DFT results

gaseous WHF2, name: difluorohydridotungsten / B2GP-PLYP-D3(BJ)//ωB97X-D3(BJ) (remark: a ground state's spin is unsure) / electronic energy of the doublet relative to the quartet 0.14 eV
gaseous Rh(NH2)⁺, quartet, cation of: amidorhodium / B2GP-PLYP-D3(BJ)//ωB97X-D3(BJ) (remark: the doublet is spin-contaminated, so the true gap may differ much) / electronic energy of the doublet relative to the quartet 0.25 eV